Compound & Case & Method & Remark & Result \\
\hline
amorphous In-Zn oxide (In:Zn = 5:1) & O atom (bonded to 2 In and 1 Zn; 2.92 Å from the defect) at an O vacancy holding two H (charge 0; as two H on metals; the missing O was bonded to 2 In and 1 Zn; nearest metals Zn at 1.9 Å, In at 2.2 Å, In at 2.4 Å, Zn at 3.2 Å and In at 3.4 Å) & r2SCAN meta-GGA & such values missed their lab check; a learned potential made the glass; the structure isn't a minimum in HSE06; the sign means little, as η is near 1 & quadrupole coupling C_Q of ¹⁷O 4.41 MHz; field-gradient asymmetry η 0.94 \\
amorphous In-Ga-Zn oxide (In:Ga:Zn = 1:3:6) & O atom (bonded to 3 Zn; 3.79 Å from the defect) at interstitial H (charge +1; as a hydroxyl; nearest metals Zn at 2.2 Å, Zn at 2.4 Å, Ga at 2.4 Å, In at 2.7 Å and Zn at 2.8 Å) & HSE06 on r²SCAN geometries & such values missed their lab check; a learned potential made the glass & quadrupole coupling C_Q of ¹⁷O 2.26 MHz \\
amorphous In-Ga oxide (In:Ga = 2:1) & O atom (bonded to 3 In and 1 Ga; 2.89 Å from the defect) at an O vacancy (charge 0; the missing O was bonded to 2 In and 1 Ga; nearest metals Ga at 1.6 Å, In at 1.9 Å, In at 2.6 Å, Ga at 3.1 Å and In at 3.6 Å) & r2SCAN meta-GGA & such values missed their lab check; a learned potential made the glass & quadrupole coupling C_Q of ¹⁷O -2.91 MHz; field-gradient asymmetry η 0.26 \\
non-crystalline In-Zn oxide of metal composition In:Zn = 1:1 & O atom (bonded to 4 In; 3.51 Å from the defect) at an O vacancy with one H 4.1 Å away (charge -1; as H on metal; the missing O was bonded to 2 In and 2 Zn; the metals nearest to the vacant site are Zn at 1.6 Å, In at 1.8 Å, In at 2.5 Å, In at 3.1 Å and Zn at 3.3 Å) & r2SCAN meta-GGA & such values missed their lab check; a learned potential made the glass; metals trap two of the electrons, and in HSE06 such forms are almost never as stable as charge +1 & quadrupole coupling C_Q of ¹⁷O 2.42 MHz; field-gradient asymmetry η 0.24 \\
amorphous Ga-Zn oxide (Ga:Zn = 1:1) & O atom (bonded to 2 Ga and 1 Zn; 2.89 Å from the defect) at interstitial H (charge +1; as a hydroxyl; nearest metals Ga at 2.4 Å, Ga at 2.5 Å, Ga at 2.6 Å, Zn at 2.9 Å and Zn at 3.1 Å) & HSE06 on r²SCAN geometries & such values missed their lab check; a learned potential made the glass; includes a lasting rearrangement of the glass & quadrupole coupling C_Q of ¹⁷O 5.82 MHz \\
non-crystalline In-Ga oxide of metal composition In:Ga = 1:5 & O atom (bonded to 3 Ga at 1.80 to 1.91 Å), defect-free, quenched sample 5 & LAK on r²SCAN geometries & such values missed their lab check; a learned potential made the glass & quadrupole coupling C_Q of ¹⁷O 4.25 MHz \\
amorphous InGaZnO_x (In/Ga/Zn molar ratio 2/3/1) & O atom (bonded to 3 Ga; 3.34 Å from the defect) at interstitial H (charge -1; as a hydroxyl; nearest metals Ga at 2.4 Å, Ga at 2.5 Å, In at 2.6 Å, Ga at 2.8 Å and In at 3.2 Å) & LAK on r²SCAN geometries & such values missed their lab check; a learned potential made the glass; the structure isn't a minimum in HSE06; metals trap two of the electrons, and in HSE06 such forms are almost never as stable as charge +1 & quadrupole coupling C_Q of ¹⁷O 5.72 MHz \\
amorphous InGaZnO_x (In/Ga/Zn molar ratio 1/2/1) & O atom (bonded to 1 In, 1 Ga and 1 Zn at 1.82 to 2.09 Å), defect-free, quenched sample 6 & r²SCAN with semicore states & such values missed their lab check; a learned potential made the glass & quadrupole coupling C_Q of ¹⁷O 4.88 MHz \\
amorphous InGaZnO_x (In/Ga/Zn molar ratio 1/4/1) & O atom (bonded to 3 Ga; 2.62 Å from the defect) at interstitial H (charge -1; as a hydroxyl; nearest metals Zn at 2.4 Å, Ga at 2.4 Å, Ga at 2.4 Å, Ga at 2.5 Å and Ga at 2.7 Å) & HSE06 on r²SCAN geometries & such values missed their lab check; a learned potential made the glass; metals trap two of the electrons, and in HSE06 such forms are almost never as stable as charge +1; includes a lasting rearrangement of the glass & quadrupole coupling C_Q of ¹⁷O 6.42 MHz \\
non-crystalline In-Zn oxide of metal composition In:Zn = 1:3 & O atom (bonded to 1 In and 3 Zn; 3.20 Å from the defect) at interstitial H (charge -1; as H on metal; nearest metals Zn at 1.6 Å, Zn at 2.4 Å, Zn at 2.4 Å, Zn at 2.7 Å and Zn at 3.2 Å) & LAK on r²SCAN geometries & such values missed their lab check; a learned potential made the glass; usually not the lowest form at this charge; includes a lasting rearrangement of the glass & quadrupole coupling C_Q of ¹⁷O -1.32 MHz \\
non-crystalline In-Ga oxide of metal composition In:Ga = 1:2 & O atom (bonded to 1 In and 2 Ga; 3.06 Å from the defect) at interstitial H (charge +1; as a hydroxyl; nearest metals Ga at 2.2 Å, Ga at 2.4 Å, Ga at 2.7 Å, Ga at 2.7 Å and Ga at 2.8 Å) & HSE06 on r²SCAN geometries & such values missed their lab check; a learned potential made the glass; includes a lasting rearrangement of the glass & quadrupole coupling C_Q of ¹⁷O 5.43 MHz \\
non-crystalline In-Zn oxide of metal composition In:Zn = 2:1 & O atom (bonded to 4 In at 2.06 to 2.30 Å), defect-free, quenched sample 7 & r²SCAN with semicore states & such values missed their lab check; a learned potential made the glass & quadrupole coupling C_Q of ¹⁷O 1.83 MHz \\
non-crystalline Ga-Zn oxide of metal composition Ga:Zn = 5:1 & O atom (bonded to 2 Ga and 1 Zn; 3.58 Å from the defect) at interstitial H (charge +1; as a hydroxyl; nearest metals Ga at 2.3 Å, Ga at 2.8 Å, Ga at 2.9 Å, Zn at 2.9 Å and Ga at 3.1 Å) & HSE06 on r²SCAN geometries & such values missed their lab check; a learned potential made the glass & quadrupole coupling C_Q of ¹⁷O 5.59 MHz \\
amorphous In-Ga oxide (In:Ga = 1:1) & O atom (bonded to 4 Ga; 2.84 Å from the defect) at an O vacancy holding one H (charge +1; as H on metal; the missing O was bonded to 1 In and 2 Ga; nearest metals Ga at 1.9 Å, Ga at 1.9 Å, In at 2.4 Å, In at 3.4 Å and Ga at 3.5 Å) & r2SCAN meta-GGA & such values missed their lab check; a learned potential made the glass & quadrupole coupling C_Q of ¹⁷O 3.96 MHz; field-gradient asymmetry η 0.62 \\
amorphous In-Ga-Zn oxide (In:Ga:Zn = 2:1:2) & O atom (bonded to 1 In, 1 Ga and 2 Zn; 3.72 Å from the defect) at interstitial H (charge +1; as a hydroxyl; nearest metals Zn at 2.3 Å, Ga at 2.5 Å, Zn at 2.5 Å, In at 2.7 Å and Ga at 2.9 Å) & HSE06 on r²SCAN geometries & such values missed their lab check; a learned potential made the glass & quadrupole coupling C_Q of ¹⁷O 1.35 MHz \\
amorphous InGaZnO_x (In/Ga/Zn molar ratio 2/1/3) & O atom (bonded to 1 In, 1 Ga and 2 Zn at 1.94 to 2.27 Å), defect-free, quenched sample 6 & r²SCAN with semicore states & such values missed their lab check; a learned potential made the glass; the sign means little, as η is near 1 & quadrupole coupling C_Q of ¹⁷O 1.98 MHz \\